gas-phase reaction Co(SiCl3)(CO)4 → Co(SiCl3)(CO)3 + CO by ωB97M(2)//PBE0-D3(BJ) (remark: this method missed its lab check; a ground state's spin is unsure) → bond dissociation enthalpy (BDE) at 298 K 183.0 kJ mol⁻¹